First-principles data

| Compound | Space group | Functional | Remark | Highest zone-center phonon [cm⁻¹] |
|---|---|---|---|---|
| HgTaNi2 | P4/mmm | DFT (PBEsol) | without LO-TO splitting | 223 |
| tetragonal Hf2FeCo | P4/mmm | MACE-MPA-0 (machine-learned potential) | without LO-TO splitting | 195 |
| orthorhombic ordered InP0.25Sb0.75 | I222 | PET-OMat-S (machine-learned potential) | without LO-TO splitting | 195 |
| cubic CaGeS2 | Fd-3m | DFT (PBEsol) | without LO-TO splitting | 259 |
| orthorhombic NaBCl4 | Cmcm | DFT (PBEsol) | without LO-TO splitting | 687 |
| hexagonal ZrNi2Ge | P6_3/mmc | SevenNet-0 (machine-learned potential) | without LO-TO splitting | 203 |
| hexagonal LiZrPd2 | P6_3/mmc | hybrid DFT (HSE06) | without LO-TO splitting | 442 |
| cubic MnIrCoSn | F-43m | HSE12s | without LO-TO splitting | 217 |